AuCu₄In (F4̄3m), point defect Mg_{In}, 1 in every 4 substituted | DFT (PBEsol) | substitutional energy -0.72 eV
MnFeCo3Ni3 (Pmmm), Li substituting for Mn, 1 in 4 | MACE-MPA-0 (machine-learned potential) | substitutional energy 0.63 eV